Q: What does r2SCAN+U, with HSE06's ε∞ give for Ca4CrRhV2O12 (space group P-1)?
A: The highest vibration at Γ, with the longitudinal shift is 789 cm⁻¹ and the largest principal refractive index is 2.63.

Task: estimate the r²SCAN result for VRuSi (space group P63/mmc).
Answer: largest atomic moment 0.74 μB, magnetisation 0.00 T, size of the spin polarisation at Fermi level 0.00 % and lead of parallel spins over the best other order -16 meV per magnetic atom

Q: What does r²SCAN give for Ba2TaNb4O9 (space group P4/mmm)?
A: The density is 7.54 g/cm³, the energy above competing phases is -8 meV/atom, the cohesive energy is 6.80 eV/atom and the states at Fermi level is 0.14 per eV per atom.

Q: What does r²SCAN give for Ac4Ge3 (space group I-43d)?
A: The density is 7.95 g/cm³, the energy above competing phases is -56 meV/atom, the cohesive energy is 4.55 eV/atom and the states at Fermi level is 0.01 per eV per atom.

Task: estimate the r²SCAN result for Ac2O2(O2) (space group C2/m).
Answer: density 8.32 g/cm³, energy above competing phases -83 meV/atom and cohesive energy 6.16 eV/atom

Q: What does r²SCAN give for a (10-2)-oriented surface of Bi2Si2O7 (space group P21/c)?
A: The surface energy is 0.3 J/m2.

Task: estimate the r2SCAN+U result for Ti4O6NF (space group Cm).
Answer: energy of formation -3.1 eV/atom

Task: estimate the r2SCAN+rVV10 result for the (001) surface of KBeAlAs2 (space group I-4m2).
Answer: surface energy 0.4 J/m2